With r²SCAN, we obtain for the (11-1) surface of monoclinic HfO2 (space group P21/c) an adsorption energy of N2 calculated with this run's functional of -0.27 eV, an adsorption energy of NH3 calculated with this run's functional of -1.20 eV and an adsorption energy of N2 relative to that of NH3 using the run's exchange-correlation functional of 0.93 eV.